| formula | symmetry | theory | excess enthalpy over a mechanical mixture of Cm In2Ga4SeS5 and Cm Al2Ga4SeS5 [meV per atom] |
|---|---|---|---|
| monoclinic AlInGa4SeS5 | Cm, No. 8 | HSE06+D3 | -1.240 |